Formula & System & Functional & Remark & Result \\
\hline
W(110) (clean surface) & ordered monolayer of the phosphonic acid C6H6F9O3P (R-PO(OH)2 → RPO3H* + ½ H2, R = 1H,1H,2H,2H-perfluorohexyl) & r²SCAN+rVV10 on rev-vdW-DF2 geometries & not checked against measurements; a small difference, which magnifies errors & energy change per molecule added on taking the packing density from 2.36 to 2.83 per nm² (negative if energy is released) -3.4 eV; energy change per molecule added on taking the packing density from 2.83 to 3.54 per nm² (negative if energy is released) -3.8 eV \\
AlN(0001) with 0.75 ML NH$_2$ and 0.25 ML NH$_3$ on the surface Al atoms, after the reaction N-H* + MoOCl$_4$ → N-MoOCl$_3$* + HCl & H2 adsorbed, 1.00 nm² surface unit cell & transition-state theory on ωB97M-V//r²SCAN+rVV10 & not checked against measurements; the polar slab has an unscreened field; the precursor's own reaction is doubtful; the reference surface relaxed to a lower form & activation energy of non-dissociative desorption at 250 °C (Arrhenius) 0.03 eV; lg(k$_{des}$/s⁻¹), molecular desorption, T = 150 °C 12.1; lg(k$_{des}$/s⁻¹), molecular desorption, T = 250 °C 12.2; lg(k$_{des}$/s⁻¹), molecular desorption, T = 350 °C 12.2; lg(k$_{des}$/s⁻¹), molecular desorption, T = 450 °C 12.2 \\
AlMe2(OiPr) adsorbed on bare NiAl(110) & adsorbed without dissociation, 1.08/nm² & r²SCAN+rVV10 & - & shortest Al-Ni bond length between adsorbate and surface 2.56 Å; shortest O-Al bond length between adsorbate and surface 1.84 Å; largest adsorption-induced change in Al-O bond length 0.166 Å; largest adsorption-induced change in Al-C bond length 0.045 Å; largest adsorption-induced change in C-O bond length 0.044 Å \\
a-InGaZnO (In:Ga:Zn = 1:3:2) & Zn atom (bonded to 4 O and 1 H; to 5 O without the defect; 2.07 Å from the defect) at an O vacancy holding one H (charge +1; as H on metal; the missing O was bonded to 1 Ga and 3 Zn; nearest metals Ga at 1.7 Å, Zn at 2.1 Å, Zn at 2.1 Å, Zn at 2.3 Å and Ga at 3.0 Å) & DFT (r2SCAN) & not checked against measurements; a learned potential made the glass; without the cell's charged background, about 0.2 eV higher per unit of positive charge; with the core hole its sign may differ & Zn 1s XPS binding energy shift (initial-state approximation) referenced to the mean of all Zn sites in the defect-free film 0.16 eV; initial-state Zn 1s core-level shift (CLS) from the same atom's binding energy in the pristine structure 0.68 eV \\